Simulation summary

NaNbF5 (C2/c)
functional: r2SCAN shifted to the HSE06 gap
theoretical onset above band gap: 0.00 eV
onset of direct absorption at 10 per μm: 2.21 eV
direct absorption at 589 nm: 0.00 per μm
efficiency of an ideal solar cell 0.5 μm thick by direct absorption: 14.9 %

Ba$_2$GaSe$_5$Ti (#36)
functional: r2SCAN+rVV10 shifted to the HSE06 gap
theoretical onset above band gap: 0.21 eV
onset of direct absorption at 10 per μm: 3.05 eV
direct absorption at 589 nm: 4.9 per μm
efficiency of an ideal solar cell 0.5 μm thick by direct absorption: 17.9 %